Calculated properties

PET-OMat-S (machine-learned potential) predicts that FeMn2Pt9 (space group P-3m1) has a lowest optical phonon at the zone centre (negative if imaginary) of 64.22 cm⁻¹.
PBEsol gives KLaO6Si2 (space group Fm-3m) an elastic Debye temperature of 802.8 K.
r²SCAN gives GaInPd2 (space group Cmcm) an energy of formation of -0.55 eV/atom.
HSE06 gives As2Fe3 (space group P-3m1) (remark: doubtful: the cell isn't fully relaxed) a volume of 17.2 Å³/atom.
PET-OMAD-S+D3(BJ) (machine-learned potential) gives PbBrI (space group R-3m) (-2% biaxial strain in the (0001) plane) a volume of 34.6 Å³/atom.
r²SCAN predicts that C4Mn (space group Pnnm) (on the lattice of MnB4) (remark: doubtful) has a net moment of 0.36 μB/atom.
PBEsol gives AgLa2Y (space group I-4m2) a mean Fermi velocity of 2.786 10⁵ m/s, a Drude plasma energy (mean over directions) of 3.525 eV, a Drude plasma energy (in the basal plane) of 3.648 eV, a Drude plasma energy (along c) of 3.266 eV, a resistivity times mean free path, ρλ (mean over directions) of 13.34 10⁻¹⁶ Ω m² and a resistivity times mean free path, ρλ (in the basal plane) of 12.67 10⁻¹⁶ Ω m².
LDA predicts that GaGeNaS4 (space group I-4) has a mean electron mass of 0.40 m_e.
r2SCAN+D3(BJ) gives Hf2PtSe6 (space group R-3) an energy of formation of -1.11 eV/atom.
vdW-DF3-opt2 gives HfSe2Te2Zr (space group P2/m) a volume of 27.8 Å³/atom.
PBEsol gives CdHgMg5S7 (space group R3m) a lowest optical phonon at the zone centre (negative if imaginary) of 20.95 cm⁻¹.
PBEsol predicts that HfPd5 (space group Cmmm) has a calculated band gap of 0.00 eV.
PET-MAD-S 1.6 (machine-learned potential) predicts that ZrAl3-type InPd3 (-2% biaxial strain in the (100) plane) has a lowest optical phonon at the zone centre (negative if imaginary) of 91.59 cm⁻¹.
r²SCAN predicts that BrIK2 (space group R-3m) has a volume of 40.2 Å³/atom.
HISS gives NbRu2Mo3 (space group Amm2) a calculated band gap of 0.00 eV.
r²SCAN gives O6SrV2 (space group C2/m) (+1.6% biaxial strain in the (010) plane) a lowest optical phonon at the zone centre (negative if imaginary) of 78.94 cm⁻¹, a mean electronic relative permittivity of 4.367 and a long-wavelength refractive index (mean over directions) of 2.090.
PBEsol+U predicts that Br4FeLi (space group I-4) (on the lattice of LiFeCl4) has a largest spin moment on one atom of 3.851 μB.
MACE-MPA-0 (machine-learned potential) gives AgCuGe2La2 (space group P-6m2) (remark: without LO-TO splitting) a top optical phonon of 192 cm-1.
HSE06 gives Cu2MgSnSSe3 (space group Cm) a calculated smallest direct gap of 1.145 eV and a hole mass (harmonic mean over directions) of 0.365 m_e.
WC predicts that CHf4N2 (space group I4/mmm) has a density of states within about 0.2 eV of the Fermi level of 0.471 states/eV per atom.
r²SCAN gives AsGa3Sb2 (space group P3m1) (at 4 GPa) a volume of 25.2 Å³/atom.
HSE06 predicts that CdSnTe4Zn2 (space group I-4) (+0.75% uniaxial strain along [001]) has a volume of 34.5 Å³/atom.
rVV10 gives MgSe4Tl2 (space group R-3m) a lowest optical phonon at the zone centre (negative if imaginary) of 19.40 cm⁻¹.
SevenNet-l3i5 (machine-learned potential) predicts that Mn4AlC (space group I422) has an elastic constant C44 of 62.80 GPa, a Poisson's ratio (Hill average) of 0.281, a longitudinal speed of sound in a polycrystal of 5.822 km/s, a transverse speed of sound in a polycrystal of 3.212 km/s and an elastic Debye temperature of 488.0 K.
PBEsol predicts that Au2GaInO4 (space group P-6m2) has a calculated band gap of 0.00 eV.
SCAN gives chalcopyrite AsGa2Sb (remark: doubtful: it includes the strain energy of another functional's geometry) an energy of formation of -0.25 eV/atom.
PET-OMAD-S (machine-learned potential) predicts that Hg2SeTe (space group I-42d) has an energy of formation of -0.16 eV/atom.
HSE06 predicts that AlB3GaN5 (space group R3m) (at 5 GPa) has a calculated smallest direct gap of 4.873 eV.
HSE06 gives Au4Bi3Ca4Sb (space group P-43m) a longitudinal speed of sound in a polycrystal of 3.324 km/s, a transverse speed of sound in a polycrystal of 1.825 km/s and an elastic Debye temperature of 201.7 K.
r²SCAN predicts that In3Sc2Sr (space group P4/mmm) has a calculated band gap of 0.00 eV.
r²SCAN predicts that CMoNZr2 (space group C2) has an energy of formation of -0.94 eV/atom.
HSE06 gives AsF5Rb2 (space group I4mm) a lowest optical phonon at the zone centre (negative if imaginary) of 54.02 cm⁻¹.